Calculated properties

compound, space group, system, theory, remark, result
Zn2CdMgS4, P-42m, under biaxial strain of -1% in the (001) plane, mBEEF, -, volume per atom 21.6 Å3/atom
GaIn4As4Sb, I-4m2, under biaxial strain of +0.75% in the (001) plane, r²SCAN, -, out-of-plane strain normal to (001) -0.777 %
HgSn3Pb2S6, Cm, -, SevenNet-l3i5 (machine-learned potential), -, volume per atom 25.9 Å3/atom
AlGa3Zn2O8, R-3m, under biaxial strain of +3% in the (0001) plane, DD-RSH-CAM, -, calculated minimum vertical band gap 5.925 eV
CrPb2O4, I4/mmm, same cell size and shape as Ba2CrO4, PBEsol, -, total magnetic moment per atom 0.29 μB per atom
Mg7Sb, P-6m2, -, MACE-MPA-0 (machine-learned potential), -, volume per atom 23.1 Å3/atom
ordered Sr0.5Ca0.5Ag2, Cm, -, LDA, -, density of states within about 0.4 eV of the Fermi energy 0.377 states/eV per atom; formation energy referenced to the Imma phases of CaAg2 and SrAg2 6.890 meV/atom
Ni3Sn4, C2/m, +3.6% shear strain between [010] and [100], r²SCAN, -, density of states within about 0.2 eV of the Fermi energy 0.394 states/eV per atom; strain energy 3.801 meV/atom; shear stress component 1.876 GPa
NiP2, Pnnm, -, PBEsol, -, density of states within about 0.2 eV of the Fermi energy 0.256 states/eV per atom; arithmetic mean of the Voigt and Reuss shear moduli 86.44 GPa; Young's modulus (Voigt–Reuss–Hill average) 219.6 GPa; E − E_pyrite 2.9 meV/atom; Poisson's ratio (Voigt–Reuss–Hill average) 0.270; polycrystalline longitudinal elastic wave velocity v_l 7.434 km s⁻¹
InAl4P3As2, Imm2, -2.4% biaxial strain in the (001) plane, GFN1-xTB (tight binding), -, volume per atom 21.8 Å3/atom
Al4NAs3, Pmm2, same cell size and shape as Ga4NAs3, PBEsol, -, lowest zone-center optical phonon frequency (negative if imaginary) 80.23 cm⁻¹
Ca4PNBr2, P2/m, -, PBEsol, without LO-TO splitting, highest phonon wavenumber at q = 0 (without LO–TO splitting) 370 cm⁻¹